LuBi2O4Cl (#123), -1.5% biaxial strain in the (001) plane, other dimensions held by DFT-PBE => lowest zone-centre optic mode frequency (negative when imaginary) 56.86 cm^-1, direction-averaged optical dielectric constant 5.463
rock-salt TiC (Fm-3m), +3% biaxial strain in the (111) plane, other dimensions held by DFT-PBE => lowest zone-centre optic mode frequency (negative when imaginary) 432.9 cm^-1
Sn3SiO8 (#65) by rigid-ion Morse (force field) => lowest zone-centre optic mode frequency (negative when imaginary) 157.6 cm^-1
YSn3 (#225), on the lattice of YCd3 by DFT-r2SCAN => lowest zone-centre optic mode frequency (negative when imaginary) 107.6 cm^-1
Zn2SSe (#156) by DFT (LDA) => lowest zone-centre optic mode frequency (negative when imaginary) 54.47 cm^-1
RuWCN (#25) by MACE-MPA-0 (machine-learned potential) => lowest zone-centre optic mode frequency (negative when imaginary) 33.60 cm^-1
orthorhombic GeS (Pnma), +2.4% biaxial strain in the (100) plane by DFT (LDA) => lowest zone-centre optic mode frequency (negative when imaginary) 51.76 cm^-1
L12 LuGa3 by DFT-PBEsol => lowest zone-centre optic mode frequency (negative when imaginary) 96.15 cm^-1
PbCdSSe (#160), at 1 GPa by DFT-PBEsol => lowest zone-centre optic mode frequency (negative when imaginary) 67.96 cm^-1
2H-copper gallium oxide (#194) by DFT-PBEsol => lowest zone-centre optic mode frequency (negative when imaginary) 52.21 cm^-1
SnWO5 (#26), +1% uniaxial strain along [001] by DFT-PBEsol => lowest zone-centre optic mode frequency (negative when imaginary) 37.44 cm^-1, direction-averaged optical dielectric constant 3.846, long-wavelength index of refraction (isotropic average) 1.961
Mg2CdZnO4 (#99), +0.8% uniaxial strain along [110] by MACE-MPA-0 (machine-learned potential) => lowest zone-centre optic mode frequency (negative when imaginary) 81.38 cm^-1
NbTiN2 (#156) by PET-OMat-S (machine-learned potential) => lowest zone-centre optic mode frequency (negative when imaginary) 124.9 cm^-1
RuSi2 (#225), on the lattice of CoSi2 by optB88-vdW => lowest zone-centre optic mode frequency (negative when imaginary) 369.1 cm^-1
CV2 (#164), +1.5% biaxial strain in the (0001) plane by GFN1-xTB (tight binding) => lowest zone-centre optic mode frequency (negative when imaginary) 146.1 cm^-1
CsBa2AsBr2 (#187), +1.5% biaxial strain in the (0001) plane by DFT-r2SCAN => lowest zone-centre optic mode frequency (negative when imaginary) 31.45 cm^-1, direction-averaged optical dielectric constant 4.333
SnSi2Ge3 (#44), -0.5% uniaxial strain along [001] by GFN1-xTB (tight binding) => lowest zone-centre optic mode frequency (negative when imaginary) 51.41 cm^-1
WO3 (Pm-3m), +3% uniaxial strain along [111] by DFT-PBE => lowest zone-centre optic mode frequency (negative when imaginary) -314.3 cm^-1
Cd3HgS4 (P3m1), on the lattice of Cd3HgSe4 by DFT-PBEsol => lowest zone-centre optic mode frequency (negative when imaginary) 27.79 cm^-1
K2MoO4 (potassium molybdate(VI)) (#227) by DFT-PBEsol => lowest zone-centre optic mode frequency (negative when imaginary) 60.47 cm^-1, direction-averaged optical dielectric constant 2.840, long-wavelength index of refraction (isotropic average) 1.685, birefringence (n_e − n_o) 0.000
luzonite-type InGa3N4 by vdW-DF2 => lowest zone-centre optic mode frequency (negative when imaginary) 141.7 cm^-1
rhombohedral lanthanum oxyfluoride by DFT-PBEsol => lowest zone-centre optic mode frequency (negative when imaginary) 101.9 cm^-1, direction-averaged optical dielectric constant 3.666, long-wavelength index of refraction (isotropic average) 1.915, birefringence (n_e − n_o) -0.082
MoSn3S8 (#166) by PET-MAD-S 1.6 (machine-learned potential) => lowest zone-centre optic mode frequency (negative when imaginary) 47.54 cm^-1
In2PAs (#156), +1% biaxial strain in the (0001) plane by DFT-r2SCAN => lowest zone-centre optic mode frequency (negative when imaginary) 30.93 cm^-1